Relaxed structures from a DFT study of Ti(OiPr)4 adsorbed on hydroxylated rutile SnO2(110), with 4.7 terminal OH and 4.7 bridging OH per nm²

They can include metastable forms and reference structures, such as a clean host or a free molecule. Learned potentials proposed many of the starting structures, and made any amorphous part.

A slab (C12H60O148Sn64Ti), relaxed in r2SCAN+rVV10 with the first 120 atoms held:
285
Lattice="14.4465 0 0 -6.2327 11.8843 0 0 0 39" pbc="T T F"
H 0.838 0.036 5
H 3.671 1.522 5
H 6.503 3.007 5
H 9.336 4.493 5
H -2.278 5.978 5
H 0.554 7.464 5
H 3.387 8.949 5
H 6.22 10.435 5
O 3.061 0.913 5.441
O 5.893 2.398 5.441
O 8.726 3.884 5.441
O 11.559 5.369 5.441
O -0.056 6.855 5.441
O 2.777 8.341 5.441
O 5.61 9.826 5.441
O 8.442 11.312 5.441
H 6.735 0.909 5.69
H 9.567 2.395 5.69
H 12.4 3.88 5.69
H 0.786 5.366 5.69
H 3.618 6.851 5.69
H 6.451 8.337 5.69
H 9.283 9.822 5.69
H -2.331 11.308 5.69
O 7.166 0.102 6.104
O 9.998 1.588 6.104
O 12.831 3.073 6.104
O 1.217 4.559 6.104
O 4.049 6.045 6.104
O 6.882 7.53 6.104
O 9.714 9.016 6.104
O -1.9 10.501 6.104
O 12.438 0.378 7.237
O 0.824 1.863 7.237
O 3.657 3.349 7.237
O 6.489 4.834 7.237
O 9.322 6.32 7.237
O -2.292 7.805 7.237
O 0.54 9.291 7.237
O 3.373 10.776 7.237
Sn 2.862 1.425 7.388
Sn 5.695 2.911 7.388
Sn 8.527 4.396 7.388
Sn 11.36 5.882 7.388
Sn -0.254 7.367 7.388
Sn 2.579 8.853 7.388
Sn 5.411 10.338 7.388
Sn -6.203 11.824 7.388
Sn 8.659 0.7 7.462
Sn 11.492 2.186 7.462
Sn -0.122 3.671 7.462
Sn 2.71 5.157 7.462
Sn 5.543 6.643 7.462
Sn 8.376 8.128 7.462
Sn -3.239 9.614 7.462
Sn -0.406 11.099 7.462
O 4.888 1.021 7.633
O 7.72 2.507 7.633
O 10.553 3.992 7.633
O -1.061 5.478 7.633
O 1.771 6.963 7.633
O 4.604 8.449 7.633
O 7.436 9.934 7.633
O -4.178 11.42 7.633
O 10.134 1.334 8.742
O 12.967 2.819 8.742
O 1.353 4.305 8.742
O 4.185 5.79 8.742
O 7.018 7.276 8.742
O -4.596 8.761 8.742
O -1.764 10.247 8.742
O 1.069 11.732 8.742
O -0.041 0.077 9.446
O 2.792 1.563 9.446
O 5.624 3.049 9.446
O 8.457 4.534 9.446
O -3.157 6.02 9.446
O -0.325 7.505 9.446
O 2.508 8.991 9.446
O 5.34 10.476 9.446
O 5.207 0.401 10.71
Sn 1.419 0.737 10.744
O 8.039 1.887 10.71
Sn 4.252 2.223 10.744
O 10.872 3.372 10.71
Sn 7.084 3.708 10.744
O -0.742 4.858 10.71
Sn 9.917 5.194 10.744
O 2.09 6.343 10.71
Sn -1.697 6.679 10.744
O 4.923 7.829 10.71
Sn 1.135 8.165 10.744
O 7.755 9.314 10.71
Sn 3.968 9.65 10.744
O -3.859 10.8 10.71
Sn 6.8 11.136 10.744
Sn 10.062 1.473 10.799
Sn -1.552 2.958 10.799
Sn 1.28 4.444 10.799
Sn 4.113 5.929 10.799
Sn 6.946 7.415 10.799
Sn -4.668 8.9 10.799
Sn -1.836 10.386 10.799
Sn 0.997 11.871 10.799
O 12.08 1.068 10.854
O 0.466 2.554 10.854
O 3.299 4.039 10.854
O 6.131 5.525 10.854
O 8.964 7.01 10.854
O -2.65 8.496 10.854
O 0.182 9.981 10.854
O 3.015 11.467 10.854
O 2.861 1.431 12.051
O 5.694 2.916 12.051
O 8.526 4.402 12.051
O -3.088 5.887 12.051
O -0.255 7.373 12.051
O 2.577 8.858 12.051
O 5.41 10.344 12.051
O -6.204 11.829 12.051
O 7.195 0.057 12.845
O 10.027 1.544 12.849
O 12.852 3.029 12.845
O 1.239 4.525 12.842
O 4.07 6.01 12.844
O 6.905 7.496 12.844
O 9.733 8.975 12.843
O -1.871 10.458 12.841
O 3.634 3.397 14.034
O 6.468 4.885 14.03
O -2.317 7.854 14.038
O 0.52 9.338 14.049
O 3.353 10.824 14.043
Sn -0.009 0.025 14.096
O 12.417 0.427 14.053
Sn 2.829 1.508 14.109
O 0.811 1.913 14.051
Sn 5.655 2.99 14.098
Sn -0.15 3.728 14.143
Sn 8.479 4.472 14.106
Sn 11.314 5.962 14.094
O 9.294 6.365 14.055
Sn 5.516 6.698 14.149
Sn -0.297 7.446 14.091
Sn 2.54 8.933 14.095
Sn -3.269 9.67 14.137
Sn 5.371 10.42 14.097
Sn -0.427 11.157 14.149
Sn 8.632 0.755 14.152
O 4.847 1.086 14.172
Sn 11.46 2.243 14.161
O 7.68 2.572 14.176
O 10.505 4.063 14.185
Sn 2.684 5.212 14.152
O -1.11 5.547 14.18
O 1.727 7.036 14.19
Sn 8.345 8.185 14.153
O 4.562 8.521 14.186
O 7.394 10.01 14.19
O -4.219 11.493 14.187
O -1.514 2.895 15.444
O 1.305 4.39 15.442
O 4.143 5.877 15.45
O 6.971 7.368 15.448
O -4.638 8.852 15.448
O -1.813 10.334 15.432
O 10.077 1.413 15.463
O 1.028 11.826 15.462
O 5.599 3.106 16.13
O 11.237 6.105 16.146
O -0.373 7.57 16.143
O -0.065 0.156 16.154
O 2.792 1.638 16.177
O 8.39 4.571 16.169
O 2.474 9.08 16.151
O 5.296 10.559 16.158
O 10.833 3.445 17.204
O 5.182 0.453 17.308
O -0.784 4.926 17.254
O 2.051 6.414 17.264
O 4.873 7.904 17.277
O 7.715 9.387 17.268
O -3.895 10.868 17.285
Sn 1.408 0.803 17.431
O 7.993 1.915 17.406
Sn 9.876 5.238 17.416
Sn -1.733 6.725 17.423
Sn 1.11 8.206 17.408
Sn 3.941 9.707 17.44
Sn 6.783 11.194 17.425
Sn 7.187 0.043 17.53
Sn 10.031 1.558 17.522
Sn 4.269 2.297 17.49
Sn -1.594 3.04 17.497
Sn 7.019 3.744 17.486
Sn 1.239 4.523 17.498
Sn 4.08 5.998 17.51
Sn 6.902 7.501 17.505
Sn 9.739 8.973 17.505
Sn -1.879 10.453 17.468
O 12.069 1.11 17.642
O 3.256 4.096 17.644
O 8.939 7.055 17.649
O 0.154 9.998 17.594
O 0.445 2.602 17.662
O 6.116 5.599 17.652
O -2.67 8.537 17.654
O 2.993 11.513 17.721
O 2.878 1.394 18.816
O 5.685 2.943 18.764
O 8.566 4.368 18.8
O 11.378 5.839 18.78
O -0.235 7.322 18.78
O 2.594 8.812 18.789
O 5.445 10.31 18.797
O -6.17 11.791 18.79
H 3.3 0.599 19.232
H 9.023 3.569 19.207
H -2.631 5.024 19.179
H 0.198 6.506 19.181
H 3.027 7.994 19.184
H 5.879 9.498 19.201
H -5.74 10.985 19.199
O 10.008 2.199 19.439
O -1.834 3.539 19.444
O -2.015 10.916 19.45
O 1.024 5.038 19.454
O 3.867 6.522 19.464
O 6.701 8.01 19.464
O -4.899 9.467 19.461
O 6.814 0.027 19.584
H -0.285 11.449 19.656
H 11.886 2.987 19.782
H 0.41 4.426 19.884
H 3.242 5.919 19.892
H 6.06 7.415 19.878
H 8.92 8.863 19.883
H -2.587 10.276 19.896
H 6.395 2.381 20.005
H 9.655 1.557 20.089
H 0.203 9.292 20.332
H 6.955 4.298 20.7
O 6.945 2.266 20.856
H 11.25 0.195 21.009
H 3.939 9.854 21.074
O 9.266 0.43 21.323
H 2.251 8.317 21.36
C 0.307 9.261 21.424
Ti 7.471 0.34 21.501
C 6.956 3.57 21.517
H 0.892 7.188 21.467
H -1.522 8.145 21.644
H 4.813 3.592 21.715
H 9.105 3.568 21.666
C 1.273 8.154 21.808
H -1.714 9.895 21.849
O 0.832 10.51 21.835
C 4.295 11.844 21.801
C 4.252 10.343 21.997
C -1.06 9.047 22.052
C 5.697 3.743 22.339
C 8.235 3.717 22.308
H 5.243 9.972 22.268
H 8.289 4.725 22.723
H 5.657 4.757 22.744
H 3.546 10.079 22.787
H 10.908 1.792 22.876
H 1.388 8.117 22.894
C 10.888 0.717 23.065
H 8.27 2.999 23.128
H -0.969 8.935 23.135
O 7.024 0.87 23.183
H 5.681 3.031 23.163
H 11.871 0.409 23.426
H -1.663 11.799 23.359
H 10.148 0.517 23.843
C 6.481 0.214 24.314
C 4.965 0.315 24.294
H 0.533 11.038 24.251
H 4.646 1.355 24.387
H -1.701 11.631 25.12
C 7.08 0.831 25.567
H 8.168 0.757 25.55
H 6.807 1.886 25.635
H 6.712 0.32 26.46

A slab (C12H60O148Sn64Ti), relaxed in r2SCAN+rVV10 with the first 120 atoms held:
285
Lattice="14.4465 0 0 -6.2327 11.8843 0 0 0 39" pbc="T T F"
H 0.838 0.036 5
H 3.671 1.522 5
H 6.503 3.007 5
H 9.336 4.493 5
H -2.278 5.978 5
H 0.554 7.464 5
H 3.387 8.949 5
H 6.22 10.435 5
O 3.061 0.913 5.441
O 5.893 2.398 5.441
O 8.726 3.884 5.441
O 11.559 5.369 5.441
O -0.056 6.855 5.441
O 2.777 8.341 5.441
O 5.61 9.826 5.441
O 8.442 11.312 5.441
H 6.735 0.909 5.69
H 9.567 2.395 5.69
H 12.4 3.88 5.69
H 0.786 5.366 5.69
H 3.618 6.851 5.69
H 6.451 8.337 5.69
H 9.283 9.822 5.69
H -2.331 11.308 5.69
O 7.166 0.102 6.104
O 9.998 1.588 6.104
O 12.831 3.073 6.104
O 1.217 4.559 6.104
O 4.049 6.045 6.104
O 6.882 7.53 6.104
O 9.714 9.016 6.104
O -1.9 10.501 6.104
O 12.438 0.378 7.237
O 0.824 1.863 7.237
O 3.657 3.349 7.237
O 6.489 4.834 7.237
O 9.322 6.32 7.237
O -2.292 7.805 7.237
O 0.54 9.291 7.237
O 3.373 10.776 7.237
Sn 2.862 1.425 7.388
Sn 5.695 2.911 7.388
Sn 8.527 4.396 7.388
Sn 11.36 5.882 7.388
Sn -0.254 7.367 7.388
Sn 2.579 8.853 7.388
Sn 5.411 10.338 7.388
Sn -6.203 11.824 7.388
Sn 8.659 0.7 7.462
Sn 11.492 2.186 7.462
Sn -0.122 3.671 7.462
Sn 2.71 5.157 7.462
Sn 5.543 6.643 7.462
Sn 8.376 8.128 7.462
Sn -3.239 9.614 7.462
Sn -0.406 11.099 7.462
O 4.888 1.021 7.633
O 7.72 2.507 7.633
O 10.553 3.992 7.633
O -1.061 5.478 7.633
O 1.771 6.963 7.633
O 4.604 8.449 7.633
O 7.436 9.934 7.633
O -4.178 11.42 7.633
O 10.134 1.334 8.742
O 12.967 2.819 8.742
O 1.353 4.305 8.742
O 4.185 5.79 8.742
O 7.018 7.276 8.742
O -4.596 8.761 8.742
O -1.764 10.247 8.742
O 1.069 11.732 8.742
O -0.041 0.077 9.446
O 2.792 1.563 9.446
O 5.624 3.049 9.446
O 8.457 4.534 9.446
O -3.157 6.02 9.446
O -0.325 7.505 9.446
O 2.508 8.991 9.446
O 5.34 10.476 9.446
O 5.207 0.401 10.71
Sn 1.419 0.737 10.744
O 8.039 1.887 10.71
Sn 4.252 2.223 10.744
O 10.872 3.372 10.71
Sn 7.084 3.708 10.744
O -0.742 4.858 10.71
Sn 9.917 5.194 10.744
O 2.09 6.343 10.71
Sn -1.697 6.679 10.744
O 4.923 7.829 10.71
Sn 1.135 8.165 10.744
O 7.755 9.314 10.71
Sn 3.968 9.65 10.744
O -3.859 10.8 10.71
Sn 6.8 11.136 10.744
Sn 10.062 1.473 10.799
Sn -1.552 2.958 10.799
Sn 1.28 4.444 10.799
Sn 4.113 5.929 10.799
Sn 6.946 7.415 10.799
Sn -4.668 8.9 10.799
Sn -1.836 10.386 10.799
Sn 0.997 11.871 10.799
O 12.08 1.068 10.854
O 0.466 2.554 10.854
O 3.299 4.039 10.854
O 6.131 5.525 10.854
O 8.964 7.01 10.854
O -2.65 8.496 10.854
O 0.182 9.981 10.854
O 3.015 11.467 10.854
O 2.861 1.431 12.051
O 5.694 2.916 12.051
O 8.526 4.402 12.051
O -3.088 5.887 12.051
O -0.255 7.373 12.051
O 2.577 8.858 12.051
O 5.41 10.344 12.051
O -6.204 11.829 12.051
O 7.188 0.058 12.845
O 10.021 1.554 12.843
O -1.595 3.039 12.845
O 1.24 4.525 12.844
O 4.069 6.003 12.843
O 6.911 7.487 12.841
O -4.703 8.969 12.845
O -1.871 10.457 12.848
O 12.416 0.426 14.034
O 0.803 1.913 14.03
O 6.466 4.882 14.039
O -2.311 7.852 14.044
Sn -0.01 0.019 14.098
Sn 8.632 0.756 14.144
Sn 2.815 1.501 14.106
Sn 5.65 2.991 14.094
O 3.63 3.393 14.056
Sn -0.149 3.726 14.15
Sn 8.485 4.474 14.092
Sn -3.124 5.961 14.096
O 9.302 6.366 14.05
Sn 5.513 6.698 14.137
Sn -0.294 7.448 14.097
Sn 2.541 8.938 14.096
O 0.52 9.339 14.053
Sn 5.379 10.421 14.109
O 3.361 10.825 14.052
O 4.841 1.091 14.185
Sn 11.467 2.241 14.152
O 7.672 2.576 14.181
O 10.509 4.064 14.19
Sn 2.681 5.214 14.153
O -1.102 5.549 14.186
O 1.73 7.038 14.191
Sn 8.355 8.185 14.151
O 4.563 8.521 14.187
Sn -3.266 9.667 14.152
O 7.397 9.999 14.173
Sn -0.436 11.155 14.159
O -4.217 11.485 14.176
O 10.088 1.419 15.444
O 1.307 4.395 15.448
O 4.145 5.879 15.448
O 6.969 7.362 15.432
O 1.036 11.808 15.444
O -1.521 2.905 15.45
O -4.636 8.853 15.463
O -1.818 10.326 15.46
O -0.067 0.136 16.131
O 5.573 3.133 16.147
O 8.41 4.597 16.144
O 2.726 1.599 16.17
O -3.19 6.106 16.152
O -0.367 7.586 16.158
O 2.485 9.069 16.154
O 5.343 10.551 16.178
O 5.17 0.474 17.206
O 7.999 1.954 17.257
O 10.833 3.442 17.266
O -0.79 4.931 17.277
O 2.052 6.414 17.268
O 4.887 7.896 17.283
O 7.734 9.366 17.308
Sn 4.211 2.266 17.417
Sn 7.05 3.753 17.424
Sn 9.892 5.234 17.41
Sn -1.722 6.735 17.44
Sn 1.119 8.221 17.424
Sn 3.959 9.715 17.431
O -3.902 10.828 17.399
Sn 7.189 0.067 17.498
Sn 1.355 0.77 17.486
Sn 10.022 1.551 17.499
Sn -1.584 3.027 17.511
Sn 1.238 4.528 17.504
Sn 4.075 6.002 17.505
Sn 6.904 7.483 17.469
Sn 9.739 8.955 17.534
Sn -1.865 10.47 17.515
Sn 6.819 11.208 17.493
O 12.039 1.123 17.647
O 8.936 7.025 17.595
O 0.172 10.021 17.643
O 0.452 2.626 17.655
O 3.275 4.083 17.651
O 6.112 5.566 17.657
O -2.668 8.541 17.713
O 2.995 11.514 17.663
O 2.9 1.395 18.802
O 5.713 2.866 18.781
O 8.547 4.35 18.781
O 11.376 5.841 18.79
O -0.217 7.334 18.796
O 2.611 8.819 18.79
O 5.428 10.306 18.817
O -6.207 11.848 18.767
H 3.355 0.593 19.203
H 6.15 2.051 19.181
H 8.98 3.534 19.182
H 11.808 5.025 19.186
H 0.219 6.52 19.198
H 3.042 8.012 19.199
H 5.851 9.508 19.229
O 6.948 0.564 19.445
O 6.762 7.959 19.446
O -1.898 11.103 19.436
O 9.807 2.066 19.456
O -1.796 3.549 19.466
O 1.037 5.037 19.464
O 3.882 6.496 19.461
O 9.383 8.944 19.584
H 8.505 8.507 19.663
H 6.225 0.008 19.785
H 9.192 1.455 19.886
H 12.023 2.947 19.892
H 0.393 4.443 19.877
H 3.254 5.892 19.883
H 6.197 7.319 19.899
H -5.513 11.276 20.021
H -2.259 10.437 20.057
H 8.923 6.402 20.314
H 1.163 1.304 20.701
H -0.656 8.986 20.821
O -4.992 11.164 20.891
H -1.617 6.761 21.212
O -2.632 9.199 21.196
H 9.678 4.294 21.407
H 10.984 5.489 21.355
C 8.999 6.339 21.406
C 1.26 0.596 21.529
H 3.416 0.67 21.517
H 7.197 5.161 21.498
Ti -4.403 9.255 21.523
C -1.333 8.839 21.672
C 10.007 5.267 21.78
H 6.953 6.883 21.849
H 13.588 0.527 21.912
O 9.45 7.595 21.882
C 7.627 6.037 21.988
C -1.321 7.377 22.062
C 2.59 0.814 22.216
C 0.067 0.744 22.449
H -0.318 7.078 22.373
H -0.949 10.808 22.466
H 2.639 1.839 22.588
H 0.013 1.769 22.82
C -0.938 9.77 22.803
H 10.103 5.205 22.866
H -2.016 7.194 22.885
H 2.712 0.129 23.054
H 7.703 5.835 23.06
H 0.067 9.531 23.155
O -4.567 9.84 23.224
H 0.154 0.07 23.301
H -1.637 9.669 23.636
H 7.749 8.282 23.813
H 7.319 9.998 23.916
C 7.875 9.193 24.399
H 10.073 7.516 24.522
C 9.352 9.54 24.502
C -4.29 8.416 25.135
H -4.981 10.45 25.11
H -3.237 8.691 25.211
H 7.452 9.032 25.393
H 9.784 8.195 26.137

The free adsorbate (C12H28O4Ti), relaxed in r2SCAN+rVV10:
45
C12H28O4Ti
Ti 0.183 0.307 -0.749
C 0.029 0.404 3.318
C 0.894 0.988 2.214
C 2.28 0.371 2.178
O 0.243 0.801 0.977
H -0.959 0.865 3.316
H -0.09 -0.672 3.166
H 0.488 0.568 4.295
H 0.988 2.072 2.37
H 2.203 -0.71 2.04
H 2.862 0.78 1.351
H 2.812 0.565 3.112
C -2.984 -0.847 0.687
C -2.017 -1.695 -0.121
C -2.733 -2.67 -1.039
O -1.19 -0.858 -0.907
H -2.436 -0.143 1.314
H -3.634 -0.282 0.015
H -3.606 -1.474 1.328
H -1.376 -2.262 0.572
H -2.014 -3.254 -1.615
H -3.357 -3.355 -0.463
H -3.368 -2.122 -1.738
C 1.67 -2.845 -0.857
C 2.405 -1.683 -1.507
C 3.837 -1.56 -1.016
O 1.73 -0.468 -1.257
H 2.169 -3.791 -1.077
H 1.648 -2.712 0.228
H 0.643 -2.899 -1.221
H 2.414 -1.831 -2.595
H 3.852 -1.429 0.068
H 4.323 -0.7 -1.475
H 4.406 -2.458 -1.264
C -0.187 3.968 -0.835
C -0.871 2.949 -1.732
C -2.287 2.638 -1.27
O -0.097 1.767 -1.785
H -0.736 4.912 -0.83
H 0.829 4.158 -1.182
H -0.14 3.586 0.187
H -0.91 3.342 -2.757
H -2.912 3.532 -1.305
H -2.735 1.871 -1.902
H -2.271 2.271 -0.24
